Simulation summary

According to r²SCAN, Hf3MoN2 (Amm2) (+2.4% uniaxial strain along [001]) has a density of electronic states g(E) within roughly 0.2 eV on either side of the Fermi level of 0.490 states/eV per atom.
At the r²SCAN level, PtNiGeSi (P4mm) shows a Fermi-surface average of v_F of 6.864 10⁵ m/s.